* bare Ru(0001) surface, RuO4 adsorbed on a full inhibitor layer of trichloro(propyl)silane (bound by Si(nPr)Cl3 → SiC3H7Cl* + 2 Cl*; 1.3 per nm²), less one molecule per cell,, supercell area of 1.57 nm²: r2SCAN+rVV10 d_min(O_molecule–Ru_surface) 1.90 Å, shortest Ru–Ru distance between the molecule and the surface 2.55 Å, z-position of the precursor Ru relative to the top heavy atom of the undisturbed layer -1.1 Å, net charge of the adsorbed molecule by Bader charge analysis -1.56 e